Computed values

We ran DFT-PBE on YLuSe2F2 (space group No. 166) (-0.8% biaxial strain in the (0001) plane) and found that its electron effective mass is 0.50 m_0.
When K4BePAs (space group No. 160) (+1.12% shear strain between [1-100] and [0001]) is calculated with GLLB-SC, the electron effective mass is 0.36 m_0.
When HT-clinoenstatite magnesium metasilicate is calculated with DFT-PBE, the electron effective mass is 0.41 m_0.
When M'-yttrium tantalate (+1.5% biaxial strain in the (100) plane) is calculated with DFT-PBEsol (remark: doubtful), the electron effective mass is 1.78 m_0.
We ran DFT-PBE on ilmenite-type MnNiO3 (space group R-3) (remark: not the ground state; doubtful: the gap is so narrow that the bands may be inverted) and found that its electron effective mass is 2.29 m_0.
We ran DFT-PBEsol on BaSc2ZrO6 (space group P4/mmm) and found that its electron effective mass is 0.75 m_0.
We ran PBEsol+D3(BJ) on Al2PAs (space group Cm) (on the lattice of Ga2PAs) (remark: doubtful) and found that its electron effective mass is 0.32 m_0.
We ran DFT-PBEsol on InGaO3 (space group No. 12) and found that its electron effective mass is 0.18 m_0.